| Compound | Symmetry | Case | Theory | Remark | Result |
|---|---|---|---|---|---|
| ZrHf3Se8 | - | atomically thin sheet | PBEsol | - | electron affinity 5.1 eV |
| GeSb2Te4 | R3m, #160 | - | rev-vdW-DF2 | - | calculated smallest direct gap 0.251 eV |
| WGeSi | C2/m | (001) surface, 18.1 Å film | PBEsol | - | calculated band gap 0.0 eV |
| L10 GaMn(110) surface | - | 5.7 Å film | PBEsol | - | work function 4.6 eV |
| Ga2SeS | Pmn21, #31 | - | PBE | - | lattice constant a 3.797 Å; lattice constant b 5.800 Å; lattice constant c 9.285 Å; density 4.068 g/cm³; mean distance to the nearest neighbour 2.384 Å; mean distance from Se to its 3 nearest neighbours 2.477 Å |
| AlScB2N4 | P3m1, #156 | - | PBE | - | hole mass (harmonic mean over directions) 0.813 m_e; highest zone-centre vibration of the computed cell 1133 cm⁻¹ |
| AlGaAsSb(11-20) surface | R3m, #160 | 8.4 Å film | PBE | - | surface energy 0.5 J/m2 |
| Mg6As3P | R-3m, #166 | - | PBE | doubtful: it includes the strain energy of another functional's geometry | energy of mixing from Mg3P2 and Mg3As2 in the Pn-3m structure 1.101 meV/atom |